When gaseous VI3 is calculated with PBE0-D3(BJ), the shortest V-I distance (centre to ligand) is 2.501 Å, the longest V-I distance (centre to ligand) is 2.513 Å, the intrinsic atomic orbital charge on the central V is 0.96 e and the Bader charge on the central V is 1.39 e.